DFT results

PBEsol+D3(BJ) gives ordered Zn₀.₅Cd₀.₅O₂ (P2₁/c) a computed band-gap energy of 1.74 eV.
GW (G0W0 from r²SCAN) gives the strontium manganese fluoride Sr₂MnF₆ (Cmce) a computed band-gap energy of 6.57 eV.
HSE06 gives Mo₄IrRhCo₂ intermetallic (P4/mmm) a computed band-gap energy of 0.00 eV.
PBEsol+D3(BJ) predicts that CeGa intermetallic (R3̄m) has a computed band-gap energy of 0.00 eV.